First-principles data

We ran r2SCAN+rVV10 on FePtPdNi (space group P2/m) and found that its magnetic moment is 1.2 μ_B/atom.
When TiFeNiAl (space group F-43m) is calculated with WC (remark: doubtful), the largest on-site spin moment is 0.400 μ_B.